Simulation summary

We ran DFT (r2SCAN) on PtAu5 (Cmmm) and found that its density of states within about 0.2 eV of the Fermi level is 0.296 states/eV per atom.

When silver (+1.6% uniaxial strain along [111]) is calculated with SCAN, the density of states within about 0.2 eV of the Fermi level is 0.255 states/eV per atom, the mean Fermi velocity is 14.73 10⁵ m/s, the Drude plasma energy (mean over directions) is 9.334 eV, the Drude plasma energy (in the basal plane) is 9.357 eV, the Drude plasma energy (along c) is 9.287 eV and the resistivity times mean free path, ρλ (mean over directions) is 8.480 10⁻¹⁶ Ω m². In experiments on unstrained Ag (Fm-3m), the plasma energy is 9.2 eV (Drude fit with constant interband permittivity), the plasma energy is 9.1 eV (Drude, interband term separate) and the plasma energy is 9.2 eV (Drude plasma energy).